- Ir2MgN6 [Cmmm, No. 65]: MS1 (remark: doubtful: it includes the strain energy of another functional's geometry) heat of formation 1.11 eV/atom